Simulation summary

tetragonal MgLa4Sr in P4/mmm, No. 123 by WC => density of states within about 0.2 eV of the Fermi level 1.221 states/eV per atom, shear modulus (Hill average) 14.51 GPa, Young's modulus (Hill average) 36.93 GPa, elastic constant C11 45.56 GPa, elastic constant C12 8.91 GPa, elastic constant C13 24.54 GPa
MoWO5 in C2/c by DFT (PBEsol) => density of states within about 0.4 eV of the Fermi level 0.456 states/eV per atom
C5H9F4Hg2NO2 in P1 by r²SCAN+D3(BJ) => volume 10.3 Å³/atom
Ga3In4As4Sb3 in R3m by DFT (r2SCAN) => volume 28.7 Å³/atom
MgVO3 in Cmcm, -2% biaxial strain in the (010) plane by LDA+U => electron effective mass 2.30 m_e
monoclinic YGdO4 in Cm, No. 8 by hybrid DFT (HSE06) (remark: doubtful: it includes the strain energy of another functional's geometry) => formation energy -3.08 eV/atom
rhombohedral Ga3Sb2 in R-3m, No. 166 by MACE-MPA-0 (machine-learned potential) => formation energy 0.03 eV/atom
BaYO6I in P312 by DFT (r2SCAN) => elastic constant C13 45.59 GPa, elastic constant C33 80.33 GPa, elastic constant C44 30.95 GPa, Poisson's ratio (Hill average) 0.319, longitudinal speed of sound in a polycrystal 4.988 km/s, transverse speed of sound in a polycrystal 2.572 km/s